Simulation summary

| Crystal | Symmetry | Case | Theory | Density of states within about 0.2 eV of the Fermi level [states/eV per atom] | Spin polarisation near the Fermi level [%] | Largest spin moment on one atom [μB] |
|---|---|---|---|---|---|---|
| rhombohedral Ti2PdAl3 | R-3m | keeping the Zr2PdAl3 lattice | MS1 | 0.504 | -11.99 | 0.944 |